Simulation summary

DFT (r2SCAN) run on CeRuSi3 in I4mm finished: resistivity–mean free path product along the worst axis = 25.8 ×10⁻¹⁶ Ω m²
r2SCAN+rVV10 run on CsK(OH)I in P2₁/m finished: energy above hull (E_hull) = 40 meV atom⁻¹, energy of cohesion = 3.24 eV/atom, volumetric mass density = 3.60 g/cm^3, formation energy per atom including spin-orbit coupling = -1.564 eV/atom
DFT (r2SCAN) run on Nb3GaCN in P-3m1 finished: C 2p electron count per atom (filled states) = 3.2, E_F-referenced center of mass of the occupied C 2p partial DOS = -4.66 eV, N 2p electron count per atom (filled states) = 4.0, E_F-referenced center of mass of the occupied N 2p partial DOS = -6.61 eV
DFT (r2SCAN) run on TiPdCuGa in F-43m finished: unscreened plasma frequency = 3.25 eV, RMS Fermi velocity = 3.67 ×10⁵ m/s, ρ_0 × λ = 17.6 ×10⁻¹⁶ Ω m²
DFT (r2SCAN) run on La₂Zn₃GaGe₄ in P4̄m2 finished: imaginary part of the dielectric constant due to interband transitions at 0.5 eV = 29, imaginary part of the dielectric constant due to interband transitions at 0.75 eV = 37, imaginary part of the dielectric constant due to interband transitions at 1 eV = 38, imaginary part of the dielectric constant due to interband transitions at 1.25 eV = 32, imaginary part of the dielectric constant due to interband transitions at 1.5 eV = 31, imaginary part of the dielectric constant due to interband transitions at 2 eV = 30
DFT (r2SCAN) run on Ce₆Os₂Pb in C2/m finished: average Bader charge of Ce = 0.82 e, average Bader charge of Os = -1.65 e, average Bader charge of Pb = -1.63 e
DFT (r2SCAN) run on MgAgAs-type ErPtSb finished: electron density-of-states effective mass = 0.050 mₑ, N_c at 300 K = 2.8e+17 cm^-3, energy separation between the two lowest conduction bands = 1.24 eV, hole effective mass = 0.22 mₑ, density of states effective mass of holes = 0.76 mₑ, valence band effective density of states N_v at 300 K = 1.7e+19 cm^-3
r2SCAN+rVV10 run on Ag₂InSnSe₄ in Pmn2₁, tin-119 Mössbauer spectra finished: isomeric shift of Sn referred to CaSnO₃ or SnO₂ = 2.60 mm/s, tin quadrupole splitting Δ = -0.18 mm/s, electric field gradient V_zz at Sn = 2.20 ×10²¹ V/m², electric field gradient asymmetry η at the tin nucleus = 0.04
r2SCAN+rVV10 run on ordered Cs₁.₅Na₀.₅BeCl₄ in P3̄m1 finished: closest Be–Cl contact distance = 1.97 Å, closest Na–Cl contact distance = 2.74 Å, closest Cs–Cl contact distance = 3.36 Å
DFT (r2SCAN) run on ScHfZn₂ in P4/mmm finished: net spin moment = 0.0 μ_B/atom
hybrid DFT (HSE06) run on Fe₆OF₁₁ in Amm2 finished: maximum magnitude of the atomic-sphere moment μ(Fe) = 3.98 Bohr magnetons, maximum magnitude of the atomic-sphere moment μ(O) = 0.28 Bohr magnetons
r2SCAN+rVV10 run on Ba₈Rh₂Au in C2/m finished: closest Ba–Rh contact distance = 2.80 Å, closest Ba–Au contact distance = 3.16 Å